| Formula | System | Functional | Remark | Result |
|---|---|---|---|---|
| amorphous In-Ga-Zn-O (In:Ga:Zn = 1:4:1) | Ga atom (bonded to 5 O at 1.90 to 1.98 Å), quenched structure 3, no defects | r²SCAN | such values missed their lab check; a learned potential made the glass | gallium-71 quadrupolar coupling C_Q 15.8 MHz; η_Q 0.41 |
| Ga-Zn-O in the amorphous phase (Ga:Zn at. ratio 5:1) | Ga atom (bonded to 4 O; 3.08 Å from the defect) at an O vacancy holding two H (charge +2; as one H on metal and a hydroxyl; the missing O was bonded to 3 Ga; nearest metals Ga at 1.9 Å, Ga at 2.0 Å, Ga at 2.1 Å, Zn at 3.0 Å and Ga at 3.1 Å) | LAK on r2SCAN geometries | such values missed their lab check; a learned potential made the glass | gallium-71 quadrupolar coupling C_Q 17.1 MHz |
| glassy Ga2O3 | Ga atom (bonded to 4 O; 3.89 Å from the defect) at an O vacancy with one H 2.6 Å away (charge -1; as H on metal; the missing O was bonded to 4 Ga; the metals nearest to the vacant site are Ga at 1.5 Å, Ga at 1.8 Å, Ga at 2.3 Å, Ga at 2.3 Å and Ga at 3.3 Å) | HSE06 on r2SCAN geometries | such values missed their lab check; a learned potential made the glass; metals trap two of the electrons | gallium-71 quadrupolar coupling C_Q 14.1 MHz |
| In-Ga-O in the amorphous phase (In:Ga at. ratio 3:1) | Ga atom (bonded to 5 O; 3.76 Å from the defect) at an O vacancy (charge 0; the missing O was bonded to 3 In and 1 Ga; nearest metals In at 1.8 Å, In at 2.0 Å, Ga at 2.1 Å, In at 2.7 Å and Ga at 3.7 Å) | r²SCAN | such values missed their lab check; a learned potential made the glass; it may ionize in a larger cell | gallium-71 quadrupolar coupling C_Q 9.0 MHz; η_Q 0.03 |
| amorphous In-Ga oxide (In:Ga = 1:5) | Ga atom (bonded to 4 O; 2.90 Å from the defect) at an O vacancy holding two H (charge 0; as two H on metals; the missing O was bonded to 1 In and 2 Ga; nearest metals Ga at 1.6 Å, Ga at 2.1 Å, In at 2.4 Å, Ga at 3.2 Å and Ga at 3.6 Å) | r²SCAN | such values missed their lab check; a learned potential made the glass | gallium-71 quadrupolar coupling C_Q 22.6 MHz; η_Q 0.44 |
| amorphous Ga-Zn oxide (Ga:Zn = 2:1) | Ga atom (bonded to 4 O at 1.80 to 1.86 Å), defect-free, quenched sample 4 | r²SCAN | such values missed their lab check; a learned potential made the glass | gallium-71 quadrupolar coupling C_Q -18.0 MHz; η_Q 0.24 |
| amorphous In-Ga-Zn-O (In:Ga:Zn = 2:3:1) | Ga atom (bonded to 4 O; to 5 O without the defect; 3.02 Å from the defect) at interstitial H (charge +1; as a hydroxyl; nearest metals Ga at 2.4 Å, Ga at 2.6 Å, In at 2.7 Å, Ga at 2.8 Å and Ga at 3.0 Å) | HSE06 on r2SCAN geometries | such values missed their lab check; a learned potential made the glass | gallium-71 quadrupolar coupling C_Q 10.6 MHz |
| Ga-Zn-O in the amorphous phase (Ga:Zn at. ratio 1:1) | Ga atom (bonded to 4 O at 1.81 to 1.89 Å) (the higher in coupling of 2 such), quenched structure 6, no defects | r²SCAN | such values missed their lab check; a learned potential made the glass | gallium-71 quadrupolar coupling C_Q -15.9 MHz; η_Q 0.55 |
| amorphous In-Ga-Zn-O (In:Ga:Zn = 1:2:1) | Ga atom (bonded to 5 O; to 4 O without the defect; 3.10 Å from the defect) at interstitial H (charge -1; as a hydroxyl; nearest metals In at 2.7 Å, In at 2.9 Å, Ga at 3.1 Å, Ga at 3.2 Å and In at 3.2 Å) | LAK on r2SCAN geometries | such values missed their lab check; a learned potential made the glass; metals trap two of the electrons, and in HSE06 such forms are almost never as stable as charge +1; includes a lasting rearrangement of the glass | gallium-71 quadrupolar coupling C_Q 19.3 MHz |
| amorphous In-Ga-Zn-O (In:Ga:Zn = 3:2:1) | Ga atom (with a share of the trapped electrons; neighbours O at 1.88, 1.89 and 1.98 Å; nearest metal Ga at 2.60 Å; 1.68 Å from the defect) at an O vacancy (charge 0; the missing O was bonded to 1 In and 2 Ga; nearest metals Ga at 1.5 Å, Ga at 1.7 Å, In at 2.7 Å, Ga at 3.3 Å and Zn at 3.6 Å) | HSE06 on r2SCAN geometries | such values missed their lab check; a learned potential made the glass | gallium-71 quadrupolar coupling C_Q 23.4 MHz; η_Q 0.17 |
| In-Ga-O in the amorphous phase (In:Ga at. ratio 1:2) | Ga atom (bonded to 4 O; 2.94 Å from the defect) at interstitial H (charge -1; as H on metal; nearest metals Ga at 1.7 Å, In at 1.9 Å, In at 2.4 Å, Ga at 2.9 Å and Ga at 3.4 Å) | HSE06 on r2SCAN geometries | such values missed their lab check; a learned potential made the glass; usually not the lowest form at this charge; the sign means little, as η is near 1 | gallium-71 quadrupolar coupling C_Q 10.2 MHz |
| amorphous In-Ga-Zn-O (In:Ga:Zn = 1:1:2) | Ga atom (bonded to 4 O at 1.80 to 1.96 Å), quenched structure 7, no defects | r²SCAN | such values missed their lab check; a learned potential made the glass | gallium-71 quadrupolar coupling C_Q 22.1 MHz; η_Q 0.67 |
| In-Ga-O in the amorphous phase (In:Ga at. ratio 1:1) | Ga atom (bonded to 5 O; to 4 O without the defect; 3.84 Å from the defect) at an O vacancy (charge +2; the missing O was bonded to 4 In; nearest metals In at 2.1 Å, In at 2.2 Å, In at 2.2 Å, In at 2.2 Å and Ga at 3.4 Å) | r²SCAN | such values missed their lab check; a learned potential made the glass | gallium-71 quadrupolar coupling C_Q 15.3 MHz; η_Q 0.86 |
| amorphous In-Ga-Zn-O (In:Ga:Zn = 2:1:2) | Ga atom (bonded to 4 O; 3.86 Å from the defect) at interstitial H (charge -1; as a hydroxyl; nearest metals Ga at 2.3 Å, Zn at 2.4 Å, In at 2.9 Å, Zn at 3.1 Å and In at 3.3 Å) | r²SCAN | such values missed their lab check; a learned potential made the glass; the structure isn't a minimum in HSE06; metals trap two of the electrons, and in HSE06 such forms are almost never as stable as charge +1; includes a lasting rearrangement of the glass | gallium-71 quadrupolar coupling C_Q -21.2 MHz; η_Q 0.17 |